C8H20Cu3N2O14P4 (P-1) was studied in r2SCAN+rVV10, where its energy of formation equals -0.86 eV/atom.
CrFe2CoP2 (Pmc21) was studied in r2SCAN, where its elastic constant (C11) equals 233 GPa, its elastic constant (C12) equals 78.0 GPa, its elastic constant (C13) equals 96.6 GPa, its elastic constant (C22) equals 337 GPa, its elastic constant (C23) equals 91.7 GPa and its elastic constant (C33) equals 278 GPa.